Within r²SCAN-D4/SMD//B3LYP-D4, the aqueous oxidation of the Ge-Ge bond of GeF3-GeH3 (a cluster model of germanium) by peracetic acid (3 further explicit waters, etchant at 1 mol/L, multistep oxidation) (remark: this method missed its lab check) is found to have a Gibbs energy of the reactant complex relative to the separated reactants (25 °C) of 24.2 kJ/mol, a Gibbs energy of the first transition state relative to the separated reactants (Ge-O forms, Ge-Ge breaks and H transfer, 25 °C) of 35.6 kJ/mol, a Gibbs energy of the first intermediate relative to the separated reactants (with the bond broken and nothing in its place, 25 °C) of 16.6 kJ/mol, a Gibbs energy of the second intermediate relative to the separated reactants (with the bond broken and nothing in its place, 25 °C) of 17.4 kJ/mol, a Gibbs energy of the third intermediate relative to the separated reactants (with the bond broken and nothing in its place, 25 °C) of 18.3 kJ/mol and a Gibbs energy of the fourth transition state relative to the separated reactants (Ge-O forms, Ge-O breaks, O-O breaks and H transfer, 25 °C) of 43.6 kJ/mol.